Q: What does HSE give for substitutional bismuth on the indium site (BiIn) in InSb-I?
A: The distance between Bi and its nearest neighbor Sb in the 0 charge state is 2.96 Å and the off-center displacement of Bi (charge state 0) is 0.20 Å.